Computed values

ordered Ge$_{0.5}$Si$_{0.5}$O$_{2}$ (C2), under uniaxial strain of -3% in the [001] direction; PBE; d$_{max}$ from O to its first coordination shell 1.749 angstrom; average strain perpendicular to the loading direction 0.164 %
InGaAsBi (Pmm2); LDA; B$_{0}$ 52 GPa
ReMoS$_{3}$Se (P3m1), (0001) in-plane biaxial strain of +3.6%, no out-of-plane cell relaxation; PBE; magnetization M 0.1 μB per atom
NiRuGeSi (P2$_{1}$); PBEsol; volume 13 Å³ per atom
ScLiTe$_{4}$ (P2$_{1}$/c), [010], [001] shear strain component = +1.5%; PBEsol; strain energy E$_{s}$ 0.230 meV per atom; shear component of the stress tensor 0.194 GPa
zinc-blende GaAs, -1.5% biaxial strain parallel to (110); PBE; softest optical mode frequency at q = 0 (negative if unstable) 255.6 cm⁻¹
TaN (P6$_{3}$/mmc); PBEsol; B$_{0}$ 354 GPa [experiment: TaN (phase not stated): bulk modulus = 288 GPa]
Sr2RuO2S2 (I4/mmm), +1.5% biaxial strain in the (110) plane; PBEsol; N(E) within ~0.2 eV of E$_{F}$ 0.528 states/eV per atom; spin polarisation in the vicinity of the Fermi level -33.36 %; largest single-site spin moment (m$_{max}$) 1.185 μ_B; strain energy E$_{s}$ 4.157 meV per atom; direction-averaged in-plane stress σ$_{ip}$ (positive for tension) 2.687 GPa
Al$_{2}$YLuO$_{6}$ (P-3m1); SevenNet-0 (machine-learned potential); elastic constant C$_{44}$ 123.3 GPa
NbPb$_{2}$AlO$_{6}$ (Pmm2); LDA (remark: doubtful); electron effective mass 0.77 m_e
Ge13Si3 (Cm), -0.5% uniaxial strain along [010]; GLLB-SC; theoretical band gap 0.3 eV
MoRuN2 (Cmc21); PBE; lattice constant a 5.687 angstrom; b 9.756 angstrom; c 5.808 angstrom; density 9.277 g cm⁻³; mean NN distance 2.060 angstrom
monoclinic HfO$_{2}$, -0.75% biaxial strain parallel to (001); r2SCAN (remark: doubtful); harmonic average of the effective mass of holes over crystal directions 2.664 m_e; strain energy E$_{s}$ 1.920 meV per atom
SbFeO$_{2}$F$_{2}$ (C2/c); LAK; theoretical band gap 1.2 eV
CoFe$_{2}$Pd (P3m1), constrained to the MnFe$_{2}$Co lattice; PBEsol (remark: doubtful); mean NN distance 2.307 angstrom; average nearest-neighbor distance at the 12-coordinate Pd site 2.473 angstrom
La2LuAlO6 (R-3); LDA; softest optical mode frequency at q = 0 (negative if unstable) 49.56 cm⁻¹; ⟨ε$_{∞}$⟩ 4.839; n$_{avg}$ (long-wavelength limit, mean over directions) 2.200; optical birefringence (extraordinary minus ordinary) -0.099
Ti$_{2}$PbBaO$_{6}$ (P4/mmm); PBE (remark: doubtful); electron effective mass 0.67 m_e
GaSe, 2D sheet; PBEsol; average two-dimensional elastic modulus E$_{2D}$ 71.20 N/m
GeSb$_{2}$S$_{2}$Te$_{2}$ (R3m); rev-vdW-DF2; heat of formation 0.0 eV/atom
ordered Mg$_{0.375}$Zn$_{0.625}$Te (Pmm2), Pmm2 ordered phase, 25% dissimilar pairs; r2SCAN; density 4.850 g cm⁻³; mean NN distance 2.681 angstrom; lattice constant a 4.406 angstrom; b 17.77 angstrom; c 6.212 angstrom
SnGe$_{2}$SiO$_{8}$ (C2/m), under uniaxial strain of -0.5% in the [001] direction; MACE-MPA-0 (machine-learned potential); volume 10 Å³ per atom
NbLi$_{3}$O$_{4}$ (Pnma); PET-OMat-S+D3(BJ) (machine-learned potential) (remark: without LO-TO splitting); highest optical phonon frequency at Γ 849 cm⁻¹
Ca$_{2}$SrF$_{6}$ (P-3m1), -3.6% biaxial strain parallel to (0001); GW (G0W0@PBE); theoretical lowest direct bandgap 10.80 eV
TiWO5 (I4mm), at 16 GPa; r2SCAN; volume 15 Å³ per atom